DFT results

When a neutral oxygen monovacancy in pyrophyllite dehydroxylate (Al2Si4O11) (1a position, fractional coordinates 0, 0, 0, oxygen-rich environment) is calculated with r2SCAN+rVV10, the formation energy is 5.92 eV.
When fluorine replacing oxygen in shcherbinaite (V2O5) (reduced coordinates (0.25, 0.1, 0.49), position 4e) is calculated with hybrid DFT (HSE06), the transition level above valence band (+1/0) is 2.13 eV and the transition level below conduction band (+1/0) is 1.24 eV.
We ran DFT (r2SCAN) on a (010)-oriented Ga2Ge2O7 surface (P21/c, no. 14) (outermost layer O, subsurface O and Ga) and found that its surface energy is 1.07 J/m2.
We ran DFT (r2SCAN) on the (100) surface of MnPt7 (Fm-3m) (ending in MnPt3 over 4 Pt) and found that its work function is 5.25 eV.